Calculations on the gas-phase oxidative addition Rh(Me-amd)(CO) + Si2H6 → Rh(Me-amd)(SiH3)2(CO) (Me-amd: N,N'-dimethylacetamidinate) with PW6B95-D3(BJ)//ωB97X-D3(BJ) (remark: the same calculation in ωB97M-V missed its lab check on transition metals' reaction enthalpies; the bond is only partly broken in the product) yield a reaction enthalpy ΔH<sub>r</sub> (298 K) of -201.2 kJ mol⁻¹.